We ran r²SCAN on Zn substituting for Fe (next to 8 Fe) in MnFe6Co (I4/mmm) (1 in 24) and found that its density of states within about 0.4 eV of the Fermi energy is 0.710 states/eV per atom, its near-EF spin polarization is -55.35 %, its total spin magnetic moment of the cell is 81.72 Bohr magnetons and its largest atomic spin magnetic moment is 3.265 Bohr magnetons.
We ran r²SCAN on a (100)-oriented surface of orthorhombic CdZnSSe (Pmn2₁, orthorhombic) (8.1 Å film) and found that its electron affinity χ is 3.8 eV.
When a (112̄0)-oriented surface of rhombohedral ordered Sn₀.₂₅Ge₀.₇₅ (R3̄, rhombohedral) (10.3 Å film) is calculated with BLYP (remark: doubtful: it includes the strain energy of another functional's geometry), the E_surf is 0.3 J m-2.
We ran HSE06 on a (101̄0)-oriented surface of hexagonal ScTiSnN (P6₃mc, hexagonal) (13.7 Å film) and found that its density of states within about 0.2 eV of the Fermi energy is 0.408 states/eV per atom.
We ran r²SCAN+rVV10 on Au substituting for Ni in orthorhombic La₄Pt₃Ni (Pmm2, orthorhombic) (1 in 4) and found that its substitution energy E_sub is -1.3 eV.
When a (101̄1)-oriented surface of trigonal Ir₂Rh (P3̄m1, trigonal) (11.0 Å film) is calculated with r²SCAN, the mean NN distance is 2.637 Å, the film thickness (nucleus to nucleus) is 9.960 Å and the shortest interatomic distance d_min is 2.593 Å.
We ran HSE06 on tetragonal Bi₆O₈ICl (I4/mmm, tetragonal) and found that its mixing energy relative to Bi₃O₄I and Bi₃O₄Cl in the P4/mmm structure is 5.494 meV/atom.
When Sc substituting for Ti in TiGaF5 (C2/c) (1 in 4) is calculated with r²SCAN, the total spin magnetic moment of the cell is 0.999 Bohr magnetons and the largest atomic spin magnetic moment is 0.464 Bohr magnetons.
When a (110)-oriented surface of tetragonal La₄YIn₅ (P4/mmm, tetragonal) (10.8 Å film) is calculated with optB88-vdW, the work function is 3.2 eV.
When La2ZnCrO6 (R-3) is calculated with r²SCAN, the volume per atom is 12 Å³/atom.
We ran HSE06 on orthorhombic BaPb₂ (Pnma, orthorhombic) and found that its volume per atom is 39 Å³/atom.
When a neutral Mn-on-Se antisite defect in kieserite-type H₂MnSeO₅ (36-atom cell) is calculated with LDA (remark: not the ground state), the total spin magnetic moment of the cell is 21 Bohr magnetons and the largest atomic spin magnetic moment is 4.640 Bohr magnetons.
When a neutral Pt interstitial in tetragonal ZrPt₅Zn₄ (P4/mmm, tetragonal) (40-atom cell) is calculated with r²SCAN, the density of states within about 0.4 eV of the Fermi energy is 0.341 states/eV per atom.
We ran HISS on a neutral Ga-on-Pd antisite defect in rhombohedral YRh₂PdGa₄ (R3̄m, rhombohedral) (32-atom cell) and found that its density of states within about 0.4 eV of the Fermi energy is 0.333 states/eV per atom.
When a (001)-oriented surface of tetragonal WMo₂O₆ (P4₂/mnm, tetragonal) (16.2 Å film) is calculated with r²SCAN, the computed Eg is 0.0 eV.
When a neutral vacancy on the Hg sublattice in a sheet of HgI₂ (24-atom cell, Hg-rich) is calculated with LDA (remark: doubtful: it includes the strain energy of another functional's geometry), the formation enthalpy is 1.5 eV.